First-principles data

DFT-r2SCAN gives the In₃CrF₆ (01-12) surface (No. 148) a surface formation energy of 0.14 J m⁻².